Formula, System, Method, Remark, Result
amorphous In-Ga mixed oxide with a molar In-to-Ga ratio of 1:2, "O atom (bonded to 1 In and 3 Ga; to 1 In and 2 Ga without the defect; 3.81 Å from the defect) at an O vacancy holding one H (charge +1; as H on metal; the missing O was bonded to 1 In and 2 Ga; nearest metals Ga at 1.9 Å, In at 2.2 Å, Ga at 2.3 Å, Ga at 3.1 Å and Ga at 3.7 Å)", LAK on r²SCAN geometries, such values missed their lab check; a learned potential made the glass, NQCC C_Q for ¹⁷O 2.57 MHz
"In-Ga-Zn oxide (amorphous, 3:1:2 metal atomic ratio)", "O atom (bonded to 2 In and 1 Ga; 3.81 Å from the defect) at interstitial H (charge -1; as a hydroxyl; nearest metals Ga at 2.4 Å, Ga at 2.5 Å, In at 2.6 Å, In at 2.7 Å and Zn at 3.2 Å)", HSE06 on r²SCAN geometries, "such values missed their lab check; a learned potential made the glass; it may ionize in a larger cell; metals trap two of the electrons, and in HSE06 such forms are almost never as stable as charge +1", NQCC C_Q for ¹⁷O 4.36 MHz
"In-Ga-Zn oxide (amorphous, 2:3:1 metal atomic ratio)", "O atom (bonded to 3 Ga at 1.86 to 1.93 Å), quenched sample no. 7, free of defects", LAK on r²SCAN geometries, such values missed their lab check; a learned potential made the glass, NQCC C_Q for ¹⁷O 4.62 MHz
amorphous Ga-Zn mixed oxide with a molar Ga-to-Zn ratio of 1:1, "O atom (bonded to 1 Ga and 3 Zn; 3.13 Å from the defect) at an O vacancy holding two H (charge +2; as one H on metal and a hydroxyl; the missing O was bonded to 2 Ga and 1 Zn; nearest metals Ga at 1.7 Å, Ga at 1.9 Å, Zn at 2.3 Å, Zn at 2.7 Å and Ga at 3.4 Å)", r²SCAN, such values missed their lab check; a learned potential made the glass, NQCC C_Q for ¹⁷O 1.94 MHz; quadrupolar asymmetry parameter ηQ 0.78
amorphous Ga-Zn mixed oxide with a molar Ga-to-Zn ratio of 2:1, "O atom (bonded to 2 Ga and 1 Zn; 3.82 Å from the defect) at an O vacancy with two H 3.4 and 5.8 Å away (charge +2; as one H on metal and a hydroxyl; the missing O was bonded to 2 Ga and 1 Zn; the metals nearest to the vacant site are Ga at 1.7 Å, Ga at 2.0 Å, Zn at 2.2 Å, Ga at 3.3 Å and Zn at 3.4 Å)", LAK on r²SCAN geometries, such values missed their lab check; a learned potential made the glass; includes a lasting rearrangement of the glass, NQCC C_Q for ¹⁷O 5.13 MHz
amorphous Ga-Zn mixed oxide with a molar Ga-to-Zn ratio of 5:1, "O atom (bonded to 3 Ga and 1 Zn; 2.90 Å from the defect) at an O vacancy holding two H (charge +2; as one H on metal and a hydroxyl; the missing O was bonded to 3 Ga; nearest metals Ga at 1.8 Å, Ga at 2.0 Å, Ga at 2.2 Å, Ga at 3.1 Å and Zn at 3.6 Å)", LAK on r²SCAN geometries, such values missed their lab check; a learned potential made the glass, NQCC C_Q for ¹⁷O -1.93 MHz
"In-Ga-Zn oxide (amorphous, 1:3:2 metal atomic ratio)", "O atom (bonded to 1 In, 1 Ga and 1 Zn; 2.62 Å from the defect) at interstitial H (charge -1; as H on metal; nearest metals Ga at 1.8 Å, Zn at 1.8 Å, Zn at 2.8 Å, In at 2.9 Å and Ga at 3.1 Å)", HSE06 on r²SCAN geometries, such values missed their lab check; a learned potential made the glass; usually not the lowest form at this charge, NQCC C_Q for ¹⁷O 5.66 MHz
amorphous In-Ga-Zn oxide (In:Ga:Zn = 1:2:1), "O atom (bonded to 1 In, 1 Ga and 1 Zn at 1.81 to 2.19 Å), defect-free, quenched sample 7", LAK on r²SCAN geometries, such values missed their lab check; a learned potential made the glass, NQCC C_Q for ¹⁷O 4.92 MHz
amorphous In₂O₃ (a-In₂O₃), "O atom (bonded to 3 In; 3.74 Å from the defect) at interstitial H (charge +1; as a hydroxyl; nearest metals In at 2.4 Å, In at 2.6 Å, In at 2.7 Å, In at 2.9 Å and In at 3.0 Å)", LAK on r²SCAN geometries, such values missed their lab check; a learned potential made the glass, NQCC C_Q for ¹⁷O 4.43 MHz
"In-Ga-Zn oxide (amorphous, 2:1:3 metal atomic ratio)", "O atom (bonded to 2 Ga and 1 Zn; 3.53 Å from the defect) at an O vacancy holding one H (charge -1; as H on metal; the missing O was bonded to 2 In and 2 Zn; nearest metals Zn at 1.8 Å, Zn at 1.9 Å, In at 2.4 Å, In at 3.1 Å and Zn at 3.5 Å)", LAK on r²SCAN geometries, "such values missed their lab check; a learned potential made the glass; the structure isn't a minimum in HSE06; it may ionize in a larger cell; metals trap two of the electrons, and in HSE06 such forms are almost never as stable as charge +1", NQCC C_Q for ¹⁷O -3.85 MHz
"In-Ga-Zn oxide (amorphous, 1:1:2 metal atomic ratio)", "O atom (bonded to 1 In and 2 Ga; 3.73 Å from the defect) at interstitial H (charge +1; as a hydroxyl; nearest metals Ga at 2.5 Å, In at 2.7 Å, Zn at 2.7 Å, Zn at 2.7 Å and Zn at 2.9 Å)", r²SCAN, such values missed their lab check; a learned potential made the glass, NQCC C_Q for ¹⁷O 4.79 MHz; quadrupolar asymmetry parameter ηQ 0.83
amorphous In-Zn mixed oxide with a molar In-to-Zn ratio of 1:1, "O atom (bonded to 3 In and 1 Zn; to 4 In and 1 Zn without the defect; 2.73 Å from the defect) at an O vacancy (charge +2; the missing O was bonded to 4 In; nearest metals In at 2.2 Å, In at 2.3 Å, In at 2.4 Å, In at 2.8 Å and Zn at 3.2 Å)", r²SCAN, such values missed their lab check; a learned potential made the glass, NQCC C_Q for ¹⁷O -2.90 MHz; quadrupolar asymmetry parameter ηQ 0.53
"In-Ga-Zn oxide (amorphous, 1:3:6 metal atomic ratio)", "O atom (bonded to 2 Ga and 1 Zn; 2.41 Å from the defect) at interstitial H (charge -1; as H on metal; nearest metals Zn at 1.7 Å, Ga at 1.9 Å, Zn at 2.1 Å, Ga at 2.4 Å and Zn at 2.9 Å)", LAK on r²SCAN geometries, such values missed their lab check; a learned potential made the glass; usually not the lowest form at this charge, NQCC C_Q for ¹⁷O 4.90 MHz
amorphous In-Zn mixed oxide with a molar In-to-Zn ratio of 1:5, "O atom (bonded to 2 In and 2 Zn at 1.96 to 2.20 Å), quenched sample no. 4, free of defects", LAK on r²SCAN geometries, "such values missed their lab check; a learned potential made the glass; the sign means little, as η is near 1", NQCC C_Q for ¹⁷O -2.58 MHz
amorphous Ga₂O₃ (a-Ga₂O₃), "O atom (bonded to 3 Ga; 3.27 Å from the defect) at interstitial H (charge +1; as a hydroxyl; nearest metals Ga at 2.5 Å, Ga at 2.5 Å, Ga at 2.8 Å, Ga at 2.9 Å and Ga at 3.2 Å)", HSE06 on r²SCAN geometries, such values missed their lab check; a learned potential made the glass; includes a lasting rearrangement of the glass, NQCC C_Q for ¹⁷O -5.20 MHz
amorphous In-Ga mixed oxide with a molar In-to-Ga ratio of 1:5, "O atom (bonded to 3 Ga; 2.26 Å from the defect) at an O vacancy (charge +2; the missing O was bonded to 1 In and 2 Ga; nearest metals In at 1.9 Å, Ga at 2.0 Å, Ga at 2.6 Å, Ga at 2.7 Å and In at 3.3 Å)", r²SCAN, such values missed their lab check; a learned potential made the glass; includes a lasting rearrangement of the glass, NQCC C_Q for ¹⁷O 6.24 MHz; quadrupolar asymmetry parameter ηQ 0.29
amorphous In-Zn mixed oxide with a molar In-to-Zn ratio of 5:1, "O atom (bonded to 3 In and 1 Zn; 2.94 Å from the defect) at an O vacancy (charge 0; the missing O was bonded to 1 In and 2 Zn; nearest metals Zn at 1.6 Å, Zn at 1.6 Å, In at 1.8 Å, In at 3.1 Å and In at 3.6 Å)", LAK on r²SCAN geometries, such values missed their lab check; a learned potential made the glass, NQCC C_Q for ¹⁷O 1.94 MHz
amorphous In-Zn mixed oxide with a molar In-to-Zn ratio of 2:1, "O atom (bonded to 3 In and 1 Zn; 2.82 Å from the defect) at interstitial H (charge -1; as H on metal; nearest metals In at 1.8 Å, In at 1.9 Å, In at 3.0 Å, In at 3.4 Å and Zn at 3.7 Å)", r²SCAN, such values missed their lab check; a learned potential made the glass; usually not the lowest form at this charge; includes a lasting rearrangement of the glass, NQCC C_Q for ¹⁷O 2.31 MHz; quadrupolar asymmetry parameter ηQ 0.88
"In-Ga-Zn oxide (amorphous, 1:4:1 metal atomic ratio)", "O atom (bonded to 2 In and 1 Ga at 1.81 to 2.23 Å), quenched sample no. 3, free of defects", LAK on r²SCAN geometries, such values missed their lab check; a learned potential made the glass, NQCC C_Q for ¹⁷O 4.96 MHz
amorphous Ga-Zn oxide (Ga:Zn = 1:2), "O atom (bonded to 1 Ga and 3 Zn; 3.09 Å from the defect) at an O vacancy (charge 0; the missing O was bonded to 2 Ga and 1 Zn; nearest metals Zn at 1.5 Å, Ga at 1.9 Å, Ga at 2.4 Å, Ga at 2.9 Å and Zn at 3.2 Å)", LAK on r²SCAN geometries, such values missed their lab check; a learned potential made the glass; includes a lasting rearrangement of the glass, NQCC C_Q for ¹⁷O -2.27 MHz
amorphous Ga-Zn mixed oxide with a molar Ga-to-Zn ratio of 1:5, "O atom (bonded to 3 Zn at 1.92 to 1.98 Å), quenched sample no. 7, free of defects", LAK on r²SCAN geometries, such values missed their lab check; a learned potential made the glass, NQCC C_Q for ¹⁷O 3.51 MHz
amorphous In-Ga oxide (In:Ga = 1:1), "O atom (bonded to 3 In and 1 Ga; 2.43 Å from the defect) at interstitial H (charge +1; as a hydroxyl; nearest metals In at 2.4 Å, Ga at 2.4 Å, Ga at 2.5 Å, In at 2.6 Å and In at 3.8 Å)", HSE06 on r²SCAN geometries, such values missed their lab check; a learned potential made the glass, NQCC C_Q for ¹⁷O 3.43 MHz
amorphous In-Ga mixed oxide with a molar In-to-Ga ratio of 2:1, "O atom (bonded to 4 In; 3.85 Å from the defect) at interstitial H (charge +1; as a hydroxyl; nearest metals Ga at 2.4 Å, In at 2.6 Å, Ga at 2.8 Å, Ga at 2.9 Å and In at 3.0 Å)", HSE06 on r²SCAN geometries, "such values missed their lab check; a learned potential made the glass; the sign means little, as η is near 1", NQCC C_Q for ¹⁷O -1.68 MHz
"In-Ga-Zn oxide (amorphous, 3:1:1 metal atomic ratio)", "O atom (bonded to 2 In and 2 Zn; to 1 In and 2 Zn without the defect; 2.81 Å from the defect) at an O vacancy holding one H (charge +1; as H on metal; the missing O was bonded to 2 In and 2 Zn; nearest metals Zn at 1.5 Å, In at 2.2 Å, In at 2.3 Å, Zn at 2.3 Å and Zn at 3.4 Å)", r²SCAN, such values missed their lab check; a learned potential made the glass, NQCC C_Q for ¹⁷O 3.66 MHz; quadrupolar asymmetry parameter ηQ 0.70